Simulation summary

Q: What does HSE06 on r²SCAN geometries give for an O atom (neighbours Ga at 1.84 Å (which has 4 O), Ga at 1.86 Å (5 O), Zn at 1.95 Å (3 O); 3.84 Å from the defect) at an O vacancy holding one H (charge 0; as H on metal; the missing O was bonded to 1 Ga and 2 Zn; nearest metals Ga at 1.7 Å, Zn at 2.0 Å, Zn at 2.1 Å, Ga at 2.9 Å and Zn at 3.3 Å) in amorphous Ga-Zn oxide (Ga:Zn = 1:1) (remark: a learned potential made the glass; it may ionize in a larger cell; this form is never the stable one in HSE06)?
A: The s-projected atomic spin population (PAW sphere) is 0.005 electrons and the n$_{p}$↑ − n$_{p}$↓ within the atomic PAW sphere is 0.029 electrons.

Q: What does r²SCAN give for an H atom (neighbours Ga at 1.69 Å (which has 2 O), Zn at 1.83 Å (4 O); nearest O at 2.58 and 2.77 Å) at an O vacancy holding one H (charge 0; as H on metal; the missing O was bonded to 2 Ga and 1 Zn; nearest metals Zn at 1.7 Å, Ga at 2.1 Å, Ga at 2.5 Å, Ga at 3.0 Å and Ga at 3.2 Å) in amorphous gallium zinc oxide with an atomic Ga:Zn ratio of 2:1 (remark: a learned potential made the glass; it may ionize in a larger cell; this form is never the stable one in HSE06)?
A: The s-projected atomic spin population (PAW sphere) is 0.027 electrons.